First-principles data

Task: estimate the rev-vdW-DF2 result for *CH3CNHC → *CH3CNC + *H over Rh(111) (remark: this method missed its lab check).
Answer: E_a from the adsorbed reactant 1.31 eV

Task: estimate the RPBE//rev-vdW-DF2 result for *MoOCl2 → *MoOCl + *Cl over Mo(111).
Answer: E_a from the adsorbed reactant 0.25 eV

Q: What does r²SCAN+rVV10//rev-vdW-DF2 give for the dissociation of SiH3N(C(CH3)(NCH3))(CH3)* into Me-amd* and SiH3* on Cu(111) (Me-amd: N,N'-dimethylacetamidinate) (remark: the same calculation in rev-vdW-DF2 missed its lab check; it probably has a faster way to split)?
A: The E_a from the adsorbed reactant is 0.43 eV and the energy of the activated complex relative to the reactant in the gas phase is -1.05 eV.

Task: estimate the rev-vdW-DF2 result for the reaction Al(CH3)3* → Al(CH3)2* + CH3* on Al-terminated θ-CuAl2(001) precovered with 1.6 dmap per nm² (1.83 nm² cell, dmap: 1-dimethylamino-2-propoxide) (remark: this method missed its lab check on clean surfaces' barriers; the layer rearranges into a higher form than its reference, and a lower one may exist).
Answer: E_a from the adsorbed reactant 0.27 eV and energy of the activated complex relative to the reactant in the gas phase -0.63 eV

Q: What does RPBE//rev-vdW-DF2 give for the dissociation of adsorbed Hf(NH2)Cl into adsorbed Hf(NH)Cl and H on the Hf/N-terminated HfN(100) surface (remark: the program warned about an electronic state; the barrier may be too low, as DFT didn't follow the whole path)?
A: The E_a from the adsorbed reactant is 0.84 eV.

Q: What does r²SCAN+rVV10//rev-vdW-DF2 give for the reaction SiF3CH3* → CH3* + SiF3* on Si-terminated MnP-type RhSi(011) (axes b < a < c) (remark: the same calculation in rev-vdW-DF2 missed its lab check)?
A: The E_a from the adsorbed reactant is 1.51 eV and the energy of the activated complex relative to the reactant in the gas phase is 1.12 eV.

Q: What does rev-vdW-DF2 give for *CH3CH2CH → *CH3CH2C + *H on Al3Ti(110) (Al-terminated) (remark: this method missed its lab check)?
A: The E_a from the adsorbed reactant is 0.49 eV.

Q: What does RPBE//rev-vdW-DF2 give for *CH2CHCH2O → *CH2CHCH2 + *O over Co(0001)?
A: The E_a from the adsorbed reactant is 0.49 eV.